Simulation summary

[HSE06] W-on-Ga substitutional defect near the amorphous Al2O3/amorphous InGaZnO4 heterointerface, distance from interface 1 into the amorphous InGaZnO4: 0.5 Å (remark: one site in one model; one charge is only metastable; includes a wider rearrangement of the stack; this method missed its lab check): transition level above valence band of amorphous InGaZnO4 (+3/+2) = 3.72 eV
[r2SCAN] Fe on the Ga site near the a-SiO2/a-InGaZnO4 heterointerface (interface model 2), distance from interface 1 into the amorphous InGaZnO4: 4.1 Å (remark: one site in one model; the glass itself may hold the carrier; the same calculation in HSE06 missed its lab check): transition level above valence band of amorphous InGaZnO4 (+1/0) = 0.54 eV